When AlGaO2S2Zn (C2, No. 5) (biaxial ε_∥ = -1%, (001) plane) is calculated with HSE06 hybrid DFT, the calculated band gap is 2.51 eV.

When Ag2Cl6GePb (R3, No. 146) is calculated with WC, the calculated band gap is 3.02 eV.

When Pb4Cd2S3Se3 (C2/m) (+2.25% uniaxial strain along [010]) is calculated with GW (G0W0 from r2SCAN), the calculated band gap is 0.95 eV.

We ran HSEsol+SOC on Zr3RhGa3Ge2 (P-62m) and found that its calculated band gap is 0.00 eV.